{"compound": "a-Y₂O₃/a-SiO₂ interface with a nearby oxygen vacancy", "system": "1.3 Å into the amorphous Y2O3 from interface 1, total charge 0, reaction: among the atoms of the O vacancy + H2, a step that breaks Y-O, Y-H, Y-O and Y-H and forms Y-H, Y-O, Y-H and Y-H", "method": "HSE", "remark": "one path at one site in one model; an end point may not be fully relaxed; the path dips below its end; not checked against measurements", "energy of the final state relative to the neutral site alone and H2 in the gas [eV]": -1.76}